| Compound | Space group | System | Functional | Remark | Result | experimental value |
|---|---|---|---|---|---|---|
| In3P2Sb | No. 119 | (100)-oriented surface, thickness t = 6.6 Å | DFT-PBEsol | - | electron affinity 4.54 eV | - |
| Na4SiGeO6 | No. 8 | - | DFT-PBE | - | volume 13.9 Å³ per atom | - |
| SnPb3I8 | No. 10 | two-dimensional (2D) nanosheet, layer count 2 | PBE0@PBE | doubtful: the step to a band edge, which was taken from another method's bands, may not hold here | ionization energy 6.74 eV | - |
| Sb4S3Se3 | No. 31 | two-dimensional (2D) nanosheet, layer count 2 | r2SCAN+D3(BJ) | - | electron effective mass 0.24 electron masses | - |
| AlMn8NbZr2 | No. 156 | - | DFT-PBE | - | calculated band gap 0.00 eV | - |
| WTaAs4 | No. 8 | V_{As}⁰ defect (next to 3 As, 2 Ta and 3 W), periodic cell with 36 atoms | DFT-PBE | - | mean outward shift of the defect site's first shell of neighbours 0.015 Å; largest shift of a host atom 0.170 Å | - |
| InAlGa2As3Sb | Cm | - | DFT-PBEsol | - | bulk modulus 60 GPa | - |
| MoCrRe2O12 | No. 139 | - | DFT-PBEsol | - | transverse speed of sound in a polycrystal 4.498 km/s; elastic Debye temperature 637.5 K | - |
| 3R-gallium selenide | - | two-dimensional (2D) nanosheet, layer count 3 | HSE06@PBE | - | electron affinity 3.60 eV | GaSe (phase not stated): electron affinity 3.35 eV |
| CuAl2 (copper dialuminide) | No. 65 | - | PET-OMAD-S (machine-learned potential) | - | formation energy -0.07 eV per atom | CuAl2 (θ, I4/mcm): formation enthalpy -40.2 kJ/mol |
| Zn5MgO6 | No. 156 | V_{O}⁰ defect (site 1 of 6), 36-atom supercell, referenced to the pure elements | PW91 | - | formation energy 4.12 eV | - |
| HfK4CS6 | No. 44 | (010)-oriented surface, thickness t = 5.7 Å | DFT (LDA) | doubtful: it includes the strain energy of another functional's geometry | surface energy 0.37 J/m² | - |